DFT results

Calculations on a C atom (bonded to H, 2 C and Hf; one of 5 alike) of intact adsorbed HfCp(NMe2)3 on Si₀.₅Ge₀.₅(100)-p(2×2) (clean, asymmetric-dimer model) (surface concentration Γ = 0.82 nm⁻²) with r2SCAN+rVV10 (remark: one random arrangement of the alloy; partly dissociated, with a bond stretched by over 18%; at best metastable, as a reacted form is lower) yield a C–H bond length of 1.08 Å, a lower end of the C–C bond-length range of 1.41 Å, a maximum bond distance r_max(C–C) of 1.42 Å, a C–Hf bond length of 2.52 Å and a z coordinate relative to the highest non-hydrogen atom of the slab without adsorbate of 3.8 Å. Calculations on a C atom (in C6H18ClGaSbSi2; bonded to 3 H and Si; one of 6 alike) of the adsorbed product of the step O-GaCl2* + Sb(SiMe3)3 → O-GaCl(Sb(SiMe3)2)* + SiMe3Cl (earlier: GaCl3 monomer binds at O-H and loses Cl as HCl) on silanol-terminated SiO₂ (α-cristobalite, (101) face) with 4.9 single ≡Si–OH sites per nm² (surface concentration Γ = 0.61 nm⁻²) with r2SCAN+rVV10 (remark: the product may have lower forms) yield a C–H bond length of 1.09 Å, a C–Si bond length of 1.87 Å and a z coordinate relative to the highest non-hydrogen atom of the slab without adsorbate of 3.9 Å.